When Mn solute atom at an Nb lattice site, coherent TB on (112), in niobium (Im-3m) (after sliding sideways from the ideal structure) is calculated with r2SCAN, the local magnetic moment on Mn in the site adjacent to the fault plane is 3.38 μB and the local magnetic moment on Mn in the bulk-like region away from the fault is 3.34 μB.